Calculations on WSeTe (P63mc) with rev-vdW-DF2 yield an average volume per atom of 22.9 Å³/atom.
With SCAN, we obtain for intermetallic PdNi<sub>3</sub> (Pmmm, #47) a density of states N(E) averaged over approximately E<sub>F</sub> ± 0.2 eV of 1.230 states/eV per atom, an avg. Fermi velocity v<sub>F</sub> of 2.628 10⁵ m/s, a spin polarization around the Fermi energy of -76.78 % and a maximum local spin moment of 0.853 μ_B.
With PET-OMAD-S (machine-learned potential), we obtain for intermetallic AlCu (Pm-3m, #221) (remark: without LO-TO splitting) a highest phonon wavenumber at q = 0 (without LO–TO splitting) of 250 1/cm.
With r2SCAN+D3(BJ), we obtain for RuO4 (C2/c) (-0.75% biaxial strain in the (100) plane) a lattice parameter along the a axis of 9.162 Å, a lattice constant b of 4.275 Å, a c of 8.209 Å, a volumetric mass density of 3.808 g/cm^3, a mean nearest-neighbor separation of 1.688 Å and a minimum first-shell distance around Ru of 1.688 Å. In experiments on unstrained RuO4 (monoclinic, C2/c), the density is 3.29 g/cm³ (298 K).